C on Si's site near the interface of SiO2 on 4H-SiC(11-20), 3.8 Å into the 4H-SiC from interface 1, at a site bonded to 4 C by HSE06 (remark: one site in one model) → net spin moment (charge state 0) 0.00 μB, length of the C atom's shortest bond, to C (charge state 0) 1.662 Å, intrinsic atomic orbital (IAO) charge of the C atom (charge state 0) -0.76 e